DFT results

According to r2SCAN+rVV10, rutile TiO2–GeO2 with (101) superlattice ordering (alternating 2 and 2 cation planes, zero stress) (remark: not checked against measurements) has an energy relative to 0.5 rutile TiO2 + 0.5 rutile GeO2 of 61.7 meV per formula unit.